When a neutral selenium-on-tellurium antisite defect (next to 3 Hg and 1 Zn) in Zn3Hg3Se2Te4 in Cm (36-site supercell, all Δμ = 0 relative to the elemental phases) is calculated with DFT (r2SCAN), the ΔEf is -0.3 eV.
We ran HSE06+D3(BJ) on a sheet of ZrTi3Se8 in R-3m (1 layer) and found that its VBM depth below vacuum is 5.5 eV.
We ran DFT (LDA) on As substituting for Si (site 5 of 10) in SnSi5 in P3m1 (1 in 30) and found that its electronic DOS in a window of about ±0.4 eV centered on the Fermi energy is 0.151 states/eV per atom.
When the (110) face of CuAg4 in P4/mmm (8.0 Å slab) is calculated with DFT (LDA), the electron work function is 4.6 eV.
We ran DFT-PBEsol on ordered Mg0.5Zn0.5Hf0.5Zr0.5 in P4mm and found that its B0 is 82 GPa.
When a neutral gallium vacancy (site 2 of 6) in ordered In0.125Ga0.75Al0.125N in P3m1 (supercell size: 48 atoms) is calculated with DFT (r2SCAN), the average nearest-neighbor outward relaxation at the defect site is 0.251 Å and the largest displacement magnitude among host-lattice atoms is 0.263 Å.
When lead replacing platinum in fluorite-type In2Pt (site fraction 1/8) is calculated with MACE-MPA-0 (machine-learned potential), the ΔE_sub is 2.1 eV.
When AgPd8 in I4/mmm is calculated with OFR2, the electronic DOS in a window of about ±0.2 eV centered on the Fermi energy is 1.790 states/eV per atom.